Simulation summary

We ran DFT (r2SCAN) on K2HgZn3F12 in #12 and found that its electronic density of states at the Fermi level N(EF) is 0.24 per eV per atom. When MoNiPd in Imm2 is calculated with DFT (r2SCAN), the plasma frequency ωp is 5.35 eV, the root-mean-square Fermi velocity is 4.71 ×10⁵ m/s, the ρλ is 8.89 ×10⁻¹⁶ Ω m², the lowest free-carrier plasma energy is 4.30 eV, the plasma frequency along the direction where it is highest is 6.74 eV and the resistivity–mean free path product along the best axis is 6.04 ×10⁻¹⁶ Ω m². We ran DFT (r2SCAN) on Y2CuAl3 in #156 and found that its unscreened free-carrier plasma energy ħω_p is 2.95 eV, its smallest eigenvalue of the unscreened plasma frequency tensor is 1.59 eV, its ħω of the lowest plasmon is 13.70 eV, its −ε1/ε2 at 633 nm is 0.28, its solar absorptance of an opaque sample is 46 % and its VLT (10 nm film) is 33 %. When RbGa3Cl8 in #12 is calculated with r2SCAN+rVV10, the computed smallest valence-to-conduction band separation at the same k-point is 4.43 eV. When MnPdCu6 in #187 is calculated with DFT (r2SCAN), the unscreened free-carrier plasma energy ħω_p is 5.82 eV, the smallest eigenvalue of the unscreened plasma frequency tensor is 5.19 eV, the −ε1/ε2 at 633 nm is 0.34, the solar absorptance of an opaque sample is 31 %, the VLT (10 nm film) is 24 % and the hyperbolic bandwidth is 0.00 eV. We ran r2SCAN+U+rVV10 on Tl3Co2F7 in C2 and found that its electron effective mass me* at 7° from the (001) normal is 0.48 m_e, its effective mass of electrons along the crystallographic b axis is 0.76 m_e and its electron effective mass at 7° from the a axis is 1.8 m_e. We ran r2SCAN+rVV10 on CsBeAuS2 in #67 and found that its DOS effective mass md* of the conduction band is 0.57 m_e, its conduction band effective density of states Nc at 300 K is 1.1e+19 per cm³, its energy separation to the next conduction band is 0.02 eV, its mh* is 0.27 m_e, its density-of-states mass md* for holes is 1.2 m_e and its Nv at 300 K is 3.5e+19 per cm³. We ran r2SCAN+rVV10 on C22H16O2 in #7 and found that its DOS effective mass md* of the conduction band is 5.7 m_e, its conduction band effective density of states Nc at 300 K is 3.4e+20 per cm³, its energy separation to the next conduction band is 0.02 eV, its mh* is 2.2 m_e, its density-of-states mass md* for holes is 2.4 m_e and its Nv at 300 K is 9.5e+19 per cm³. We ran DFT (r2SCAN) on Ti5Si2P2 in #64 and found that its ε2^inter(3 eV) is 15 and its ε2^inter(5 eV) is 11. We ran r2SCAN+rVV10 on BiHg4S2Cl5 in #4 and found that its cell volume per atom is 28.1 Å^3/atom. When yttrium oxysulfide in #71 is calculated with DFT (r2SCAN), the distance between the nearest yttrium and oxygen atoms is 2.24 Å and the distance between the nearest yttrium and sulfur atoms is 2.77 Å. We ran DFT (r2SCAN) on YTa2Ga2 in #139 and found that its ε2^inter(0.5 eV) is 30, its ε2^inter(0.75 eV) is 13, its ε2^inter(1 eV) is 11, its ε2^inter(1.25 eV) is 21, its ε2^inter(1.5 eV) is 15 and its ε2^inter(2 eV) is 11.